crystal & symmetry & system & functional & calculated energy band gap [eV] \\
\hline
monoclinic Ni$_6$PtCoMn & No. 8 & - & DFT (PBEsol) & 0.00 \\
orthorhombic In$_3$Ru & No. 62 & - & hybrid DFT (HSE06) & 0.00 \\
orthorhombic ZnPt$_5$Sc$_2$ (100) surface & No. 55 & d$_{slab}$ = 5.6 Å & WC & 0.00 \\
monoclinic Au$_2$Pd$_2$W & No. 8 & - & DFT (LDA) & 0.00 \\